Calculations on zinc-blende GaAs (space group F-43m) (-1.5% uniaxial strain along [111]) with bond-order (force field) yield an energy difference ΔE with respect to the unstrained lattice of 1.902 meV per atom and a σ (uniaxial, tension positive) of -1.781 GPa.
Calculations on In5N2P3 (space group Imm2) (-2.25% uniaxial strain along [100]) with vdW-DF-cx yield an energy difference ΔE with respect to the unstrained lattice of 3.346 meV per atom and a σ (uniaxial, tension positive) of -2.235 GPa.
With rigid-ion Morse (force field), we obtain for cuprite Cu2O (+1.2% (111) biaxial strain) an energy difference ΔE with respect to the unstrained lattice of 1.221 meV per atom and an average in-plane stress (σxx + σyy)/2 (tensile > 0) of 1.310 GPa.
Calculations on a sheet of BN (+1% biaxial strain in its plane) with Tersoff (force field) yield an energy difference ΔE with respect to the unstrained lattice of 5.958 meV per atom and an average in-plane stress σ2D (+ tensile, − compressive) of 3.450 N/m.
Calculations on a freestanding sheet of WSSe (+1% in-plane biaxial strain) with PBE yield an energy difference ΔE with respect to the unstrained lattice of 3.032 meV per atom and an average in-plane stress σ2D (+ tensile, − compressive) of 1.520 N/m.
With PBEsol, we obtain for Li2Ga2Se3S (space group Cm) (-1% (001) biaxial strain) an energy difference ΔE with respect to the unstrained lattice of 0.742 meV per atom and an average in-plane stress (σxx + σyy)/2 (tensile > 0) of -0.526 GPa.
With GFN1-xTB (tight binding), we obtain for alpha-Si3N4 (-2% (0001) biaxial strain) an energy difference ΔE with respect to the unstrained lattice of 10.12 meV per atom and an average in-plane stress (σxx + σyy)/2 (tensile > 0) of -7.140 GPa.
With PET-OMAD-S (machine-learned potential), we obtain for hexagonal Mg2Ni (space group P6222) (+2.4% (10-10) biaxial strain) an energy difference ΔE with respect to the unstrained lattice of 7.218 meV per atom and an average in-plane stress (σxx + σyy)/2 (tensile > 0) of 2.804 GPa.